Simulation summary

Formula; Symmetry; Case; Theory; Result
Ru; P6_3/mmc, No. 194; substitutional Ti-Ti pair on Ru sites, 96-site cell, d_pair = 2.81 Å, site-to-site distance 2.65 Å, 4 host neighbors in common; r2SCAN; "relaxation volume difference ΔΩ_rel (pair minus sum of isolated defects) 0.3 Å³; maximum displacement d_max of the host atoms 0.03 Å; net Bader charge of titanium 1.40 e; shortest Ti-Ru interatomic distance 2.60 Å; displacement of Ti from the ideal lattice site 0.08 Å"
Cu; Fm-3m, No. 225; complex of an interstitial N atom and a substitutional S_Cu defect, 108-site cell, d_pair = 3.97 Å, 1 host neighbor in common, CN(N–Cu) = 6; r2SCAN; "relaxation volume difference ΔΩ_rel (pair minus sum of isolated defects) -0.3 Å³; maximum displacement d_max of the host atoms 0.15 Å; net Bader charge of nitrogen -1.20 e; shortest N-Cu interatomic distance 1.91 Å; net Bader charge of sulfur -0.75 e; shortest S-Cu interatomic distance 2.47 Å"